Task: estimate the RPBE//r2SCAN+rVV10 result for the removal of one surface atom as SiO(g) on 4H-SiC(11-20), clean before adsorbing 7.5 O nm⁻² (1.07 nm² cell) (remark: not checked against measurements; a rebuilt layer, which a real surface needn't reach; an upper bound).
Answer: E_rem, lowest value among the sites found, any ligands sourced from the surface 4.30 eV

Q: What does r2SCAN+rVV10 give for the removal of one surface atom as NH3(g) on GaN(10-10) with 6.1 × 10¹⁴ HF cm⁻² adsorbed, terminated by one F on each top Ga and one H on each top N (0.99 nm² cell) (remark: not checked against measurements; a rebuilt layer, which a real surface needn't reach; an upper bound)?
A: The E_rem, lowest value among the sites found, any ligands sourced from the surface is 1.51 eV.

Task: estimate the r2SCAN+rVV10 result for the removal of one surface atom as SiBr(g) on Br adsorbed on clean Si(111)-2×2 (adatom and rest-atom structure), 7.8 atoms/nm² (1.53 nm² cell) (remark: not checked against measurements; a rebuilt layer, which a real surface needn't reach; an upper bound).
Answer: E_rem, lowest value among the sites found, any ligands sourced from the surface 4.56 eV

Task: estimate the r2SCAN+rVV10 result for the removal of one surface atom as SiH4(g) on Si0.5Ge0.5(100)-p(2×2) buckled dimers + 9.8 H/nm² (adsorbed on the bare surface) (1.23 nm² cell) (remark: not checked against measurements; a rebuilt layer, which a real surface needn't reach; an upper bound; one random arrangement of the alloy).
Answer: E_rem, lowest value among the sites found, any ligands sourced from the surface 3.38 eV

Q: What does RPBE//r2SCAN+rVV10 give for the removal of one surface atom as H2O(g) on initially bare m-WO3(001) after adsorption of 2.8 HF/nm² (1.08 nm² cell) (remark: not checked against measurements; an upper bound)?
A: The E_rem, lowest value among the sites found, any ligands sourced from the surface is 0.40 eV.

Task: estimate the HSE06//r2SCAN+rVV10 result for the removal of one surface atom as GaF(g) on F adsorbed on clean GaAs(110), coverage 3.0 nm⁻² (1.35 nm² cell) (remark: not checked against measurements; a rebuilt layer, which a real surface needn't reach; an upper bound).
Answer: E_rem, lowest value among the sites found, any ligands sourced from the surface 2.27 eV

Task: estimate the rev-vdW-DF2//r2SCAN+rVV10 result for the removal of one surface atom as WI4(g) on initially unpassivated tungsten (110) surface with iodine adsorbed to an areal density of 7.1 atoms/nm² (0.85 nm² cell) (remark: not checked against measurements; an upper bound).
Answer: E_rem, lowest value among the sites found, any ligands sourced from the surface 9.29 eV

Task: estimate the RPBE//r2SCAN+rVV10 result for the removal of one surface atom as AsCl3(g) on Cl adsorbed on clean In0.5Ga0.5As(110), coverage 4.1 nm⁻² (1.46 nm² cell) (remark: not checked against measurements; a rebuilt layer, which a real surface needn't reach; an upper bound; the alloy is an ordered stand-in).
Answer: E_rem, lowest value among the sites found, any ligands sourced from the surface 1.77 eV

Q: What does RPBE//r2SCAN+rVV10 give for the removal of one surface atom as NH3(g) on a-Si3N4 with mixed NH2/NH termination (restructured, HF uptake of 1.7 molecules nm⁻²) (1.16 nm² cell) (remark: not checked against measurements; a rebuilt layer, which a real surface needn't reach; an upper bound; one patch of a glass that a learned potential made; the starting surface has a lower form)?
A: The E_rem, lowest value among the sites found, any ligands sourced from the surface is 1.09 eV.

Q: What does RPBE//r2SCAN+rVV10 give for the removal of one surface atom as SrCl2(g) on hydroxylated tetragonal SrTiO3(001) surface with SrO termination in reconstructed form, carrying OH that bridge two Sr and lattice OH, after 3.3 HCl per nm² have adsorbed (1.21 nm² cell) (remark: not checked against measurements; a rebuilt layer, which a real surface needn't reach; an upper bound)?
A: The E_rem, lowest value among the sites found, any ligands sourced from the surface is 2.73 eV.

Task: estimate the r2SCAN+rVV10 result for the removal of one surface atom as CCl(g) on diamond(100) slab with Cl surface coverage of 11.9 atoms per square nanometre, built from the bare (2×1) surface with symmetric dimers (1.01 nm² cell) (remark: not checked against measurements; an upper bound; r2SCAN+rVV10's magnetism here may be an artefact).
Answer: E_rem, lowest value among the sites found, any ligands sourced from the surface 6.73 eV

Task: estimate the RPBE//r2SCAN+rVV10 result for the removal of one surface atom as GeH2(g) on Ge(110), with one H on each top Ge atom, after adsorbing 4.4 H per nm² (1.36 nm² cell) (remark: not checked against measurements; a rebuilt layer, which a real surface needn't reach; an upper bound).
Answer: E_rem, lowest value among the sites found, any ligands sourced from the surface 1.58 eV

Q: What does RPBE//r2SCAN+rVV10 give for the removal of one surface atom as SiF4(g) on reconstructed α-cristobalite SiO2(101) bearing NH2, after adsorption of 4.9 HF/nm² (1.63 nm² cell) (remark: not checked against measurements; an upper bound; the surface is metastable, as it has a lower form)?
A: The E_rem, lowest value among the sites found, any ligands sourced from the surface is 4.10 eV.

Q: What does rev-vdW-DF2//r2SCAN+rVV10 give for the removal of one surface atom as SiF4(g) on initially bare Si-Co-Si-trilayer-terminated CoSi2(111) after adsorption of 3.6 F per nm² (1.10 nm² cell) (remark: not checked against measurements; an upper bound)?
A: The E_rem, lowest value among the sites found, any ligands sourced from the surface is 1.43 eV.

Q: What does RPBE//r2SCAN+rVV10 give for the removal of one surface atom as InF3(g) on initially clean bixbyite In2O3(111) with 3.4 O atoms per nm² each replaced by 2 F (1.78 nm² cell) (remark: not checked against measurements; an upper bound)?
A: The E_rem, lowest value among the sites found, any ligands sourced from the surface is 3.10 eV.

Task: estimate the r2SCAN+rVV10 result for the removal of one surface atom as AuI3(g) on initially unpassivated gold (100) surface with iodine adsorbed to an areal density of 8.9 atoms/nm² (1.34 nm² cell) (remark: not checked against measurements; a rebuilt layer, which a real surface needn't reach; an upper bound).
Answer: E_rem, lowest value among the sites found, any ligands sourced from the surface 1.98 eV

Task: estimate the RPBE//r2SCAN+rVV10 result for the removal of one surface atom as NbO2(g) on initially bare NbN(100) with 7.7 N per 100 Å² replaced by O (0.78 nm² cell) (remark: not checked against measurements; a rebuilt layer, which a real surface needn't reach; an upper bound).
Answer: E_rem, lowest value among the sites found, any ligands sourced from the surface 5.57 eV

Q: What does r2SCAN+rVV10 give for the removal of one surface atom as RhCl3(g) on initially unpassivated rhodium (111) surface with chlorine adsorbed to an areal density of 5.4 atoms/nm² (0.75 nm² cell) (remark: not checked against measurements; an upper bound; r2SCAN+rVV10's magnetism here may be an artefact)?
A: The E_rem, lowest value among the sites found, any ligands sourced from the surface is 8.24 eV.

Q: What does HSE06//r2SCAN+rVV10 give for the removal of one surface atom as TiF4(g) on fluorinated anatase TiO2 (101) surface bearing 5.2 terminal F/nm² and 5.2 bridging F/nm², after 5.2 O/nm² were each substituted by 2 F (1.16 nm² cell) (remark: not checked against measurements; a rebuilt layer, which a real surface needn't reach; an upper bound)?
A: The E_rem, lowest value among the sites found, any ligands sourced from the surface is 2.88 eV.

Task: estimate the HSE06//r2SCAN+rVV10 result for the removal of one surface atom as H2O(g) on (110) surface of rutile SnO2, bare before adsorption, with 14.0 H per square nanometre (1.29 nm² cell) (remark: not checked against measurements; a rebuilt layer, which a real surface needn't reach; an upper bound; electrons probably enter the slab's conduction band, so it's sensitive to the cell and method; sensitive to the slab's thickness).
Answer: E_rem, lowest value among the sites found, any ligands sourced from the surface 0.66 eV

Q: What does RPBE//r2SCAN+rVV10 give for the removal of one surface atom as MgCl2(g) on OH-terminated MgO(111) (initial bridging hydroxyl density 13.1 nm⁻²) with HCl adsorbed at a coverage of 2.2 nm⁻² (0.92 nm² cell) (remark: not checked against measurements; an upper bound)?
A: The E_rem, lowest value among the sites found, any ligands sourced from the surface is 3.56 eV.

Task: estimate the rev-vdW-DF2//r2SCAN+rVV10 result for the removal of one surface atom as AlBr3(g) on initially unpassivated aluminum (100) surface with bromine adsorbed to an areal density of 3.1 atoms/nm² (1.27 nm² cell) (remark: not checked against measurements; a rebuilt layer, which a real surface needn't reach; an upper bound).
Answer: E_rem, lowest value among the sites found, any ligands sourced from the surface 1.59 eV

Task: estimate the rev-vdW-DF2//r2SCAN+rVV10 result for the removal of one surface atom as ZrF4(g) on rearranged bare monoclinic ZrO2(001) after adsorption of 5.6 HF/nm² (1.07 nm² cell) (remark: not checked against measurements; a rebuilt layer, which a real surface needn't reach; an upper bound).
Answer: E_rem, lowest value among the sites found, any ligands sourced from the surface 4.24 eV